| compound | space group | theory | remark | result |
|---|---|---|---|---|
| SnPt2Ca | P4/mmm | r2SCAN+SOC | - | ΔHf -0.6 eV atom⁻¹ |
| ordered Ga0.25Al0.75Sb0.75As0.25 | Pmm2 | hybrid DFT (HSE06) | - | average volume per atom 28 A^3/atom |
| NbTa4TiC6 | P3m1 | PET-MAD-S 1.6 (machine-learned potential) | - | elastic tensor component C44 204.1 GPa; Poisson's ratio from the Hill-averaged bulk and shear moduli 0.247; longitudinal sound velocity vl (polycrystalline) 6.156 km/s; polycrystalline transverse sound velocity 3.566 km/s; Debye temperature (elastic) 530.2 K |
| KSeO2F | P21/m | DFT (r2SCAN) | without LO-TO splitting | highest Γ-point phonon frequency 908 cm^-1 |